Computed values

Formula	Case	Functional	Remark	Result
SiO2 on Si0.75Ge0.25(001) strained to Si	Si dangling bond (backed by two Si and one Ge, a model of the Pb1 centre) with added OH near the interface, 1.0 Å into the Si0.75Ge0.25 from interface 1	HISS	one site in one model; the site was built around H, so may be tight; a lower structure may be missing; not checked against measurements	dissociation energy into the defect plus a free OH radical (positive if bound), charge 0 conserved 4.27 eV; binding energy (positive if bound) relative to a free OH radical (Fermi level at the VBM of Si0.75Ge0.25) 4.27 eV; binding energy (positive if bound) relative to a free OH radical (Fermi level at mid-gap of Si0.75Ge0.25) 4.27 eV; binding energy (positive if bound) relative to a free OH radical (Fermi level at the CBM of Si0.75Ge0.25) 4.20 eV
Si dangling bond (backed by two Si and one O) with added OH near the interface of HfO2 on Si(001)	0.6 Å into the silicon from its lower (001) interface with HfO2 (interface 2)	HISS	one site in one model; the site was built around H, so may be tight; a lower structure may be missing; not checked against measurements	dissociation energy into the defect plus a free OH radical (positive if bound), charge 0 conserved 5.34 eV; binding energy (positive if bound) relative to a free OH radical (Fermi level at the VBM of Si) 4.88 eV; binding energy (positive if bound) relative to a free OH radical (Fermi level at mid-gap of Si) 5.34 eV; binding energy (positive if bound) relative to a free OH radical (Fermi level at the CBM of Si) 5.27 eV
Si dangling bond (backed by two N and one O) with added OH near the interface of Si4O5N2 on Si(001)	4.1 angstroms inside the Si4O5N2 (amorphous) from interface 1	HSE06	one site in one model; the site was built around H, so may be tight; a lower structure may be missing; not checked against measurements	dissociation energy into the defect plus a free OH radical (positive if bound), charge 0 conserved 4.10 eV; binding energy (positive if bound) relative to a free OH radical (Fermi level at the VBM of Si) 4.10 eV; binding energy (positive if bound) relative to a free OH radical (Fermi level at mid-gap of Si) 4.10 eV; binding energy (positive if bound) relative to a free OH radical (Fermi level at the CBM of Si) 4.10 eV
Ga dangling bond (backed by two As and one O) with added OH near the interface of Al2O3 on cation-terminated In0.5Ga0.5As(001)	distance into In0.5Ga0.5As from interface 1: 0.4 Å (upper cation-terminated (001) face of In0.5Ga0.5As, Al2O3 overlayer)	HISS	one site in one model; the site was built around H, so may be tight; a lower structure may be missing; not checked against measurements	dissociation energy into the defect plus a free OH radical (positive if bound), charge 0 conserved 4.16 eV; binding energy (positive if bound) relative to a free OH radical (Fermi level at the VBM of In0.5Ga0.5As) 3.15 eV; binding energy (positive if bound) relative to a free OH radical (Fermi level at mid-gap of In0.5Ga0.5As) 3.57 eV; binding energy (positive if bound) relative to a free OH radical (Fermi level at the CBM of In0.5Ga0.5As) 3.99 eV
an O dangling bond (backed by one Si) with added OH near the interface of SiO2 on Si(001)	4.0 Å into the amorphous SiO2 from interface 1	HISS	one site in one model; the site was built around H, so may be tight; a lower structure may be missing; not checked against measurements	binding energy (positive if bound) relative to a free OH radical (Fermi level at the VBM of Si) 1.45 eV; binding energy (positive if bound) relative to a free OH radical (Fermi level at mid-gap of Si) 0.75 eV; binding energy (positive if bound) relative to a free OH radical (Fermi level at the CBM of Si) 0.05 eV
Si dangling bond (backed by three Si) with added OH near the interface of Al2O3 on Si(001)	depth 0.9 Å in the Si, upper (001) face against Al2O3, interface 1	HSE06	one site in one model; the site was built around H, so may be tight; a lower structure may be missing; the passivant also bonds to other atoms; not checked against measurements	dissociation energy into the defect plus a free OH radical (positive if bound), charge 0 conserved 4.52 eV; binding energy (positive if bound) relative to a free OH radical (Fermi level at the VBM of Si) 4.47 eV; binding energy (positive if bound) relative to a free OH radical (Fermi level at mid-gap of Si) 4.52 eV; binding energy (positive if bound) relative to a free OH radical (Fermi level at the CBM of Si) 3.98 eV
C dangling bond (backed by three Si) with added OH near the interface of SiO2 on the polar faces of 4H-SiC	0.9 Å into the 4H-SiC from its (000-1) carbon-face interface with SiO2 (interface 2)	HSE06	one site in one model; the site was built around H, so may be tight; a lower structure may be missing; not checked against measurements	dissociation energy into the defect plus a free OH radical (positive if bound), charge +1 conserved 3.36 eV; dissociation energy into the defect plus a free OH radical (positive if bound), charge 0 conserved 3.22 eV; binding energy (positive if bound) relative to a free OH radical (Fermi level at the VBM of 4H-SiC) 3.22 eV; binding energy (positive if bound) relative to a free OH radical (Fermi level at mid-gap of 4H-SiC) 3.22 eV; binding energy (positive if bound) relative to a free OH radical (Fermi level at the CBM of 4H-SiC) 1.92 eV
a Si dangling bond (backed by two Si and one O) with added OH near the interface of La-doped HfO2/SiO2 on Si(001)	0.4 Å into the Si from interface 4, the lower (001) face of Si against SiO2	HISS	one site in one model; the site was built around H, so may be tight; a lower structure may be missing; not checked against measurements	dissociation energy into the defect plus a free OH radical (positive if bound), charge 0 conserved 5.25 eV; binding energy (positive if bound) relative to a free OH radical (Fermi level at the VBM of Si) 4.87 eV; binding energy (positive if bound) relative to a free OH radical (Fermi level at mid-gap of Si) 5.25 eV; binding energy (positive if bound) relative to a free OH radical (Fermi level at the CBM of Si) 5.25 eV
a Si dangling bond (backed by two O and one Ge) with added OH near the interface of SiO2 on Ge(001)	1.1 Å into the amorphous SiO2 from interface 2	HSE06	one site in one model; a nearby site is lower; a lower state of another sort isn't counted; the site was built around H, so may be tight; a lower structure may be missing; not checked against measurements	dissociation energy into the defect plus a free OH radical (positive if bound), charge 0 conserved 5.50 eV